DFT results

Te (P2₁, no. 4) by vdW-DF3-opt1 (remark: doubtful: it includes the strain energy of another functional's geometry) => total-energy difference E − E_P41 17.96 meV atom⁻¹